crystal & space group & case & method & result \\
\hline
SeV & Cmcm & Co-for-vanadium substitution, 1-in-16 replacement & r2SCAN & substitution energy 1.6 eV \\
RhBiS2 & R-3m & Mn substituting for Rh, 25% Mn & PBEsol & density of states within about 0.4 eV of the Fermi level 0.362 states/eV per atom; spin polarisation near the Fermi level -34.82 %; largest spin moment on one atom 2.309 μB \\